Computed values

The reaction La-O + CH3OH → La-OCH3 + H-O of one molecule with one La-O bond in glassy La$_{2}$Si$_{2}$O$_{7}$ (at one 2.74 Å bond picked as typical, with the attacked La bonded to 7 O, and the leaving O to 4 La at angles of 94°, 105° and 133° to the bond, with the molecule beside it, before it reacts) was studied in r²SCAN+rVV10 (remark: a learned potential made the glass; other bonds change too), where its net charge on the attacked La by Bader partitioning equals 2.24 e, its Bader charge on the leaving O atom equals -1.32 e, its net atomic charge of the molecule's O from Bader analysis equals -1.25 e and its Bader charge on the transferred H atom equals 0.62 e.